Computed values

ZrMnAl in Amm2, no. 38 by the RPA on formation and cohesion (on r2SCAN's orbitals) (remark: from hcp Zr and α-Mn) → formation energy E_f at the RPA level -0.363 eV per atom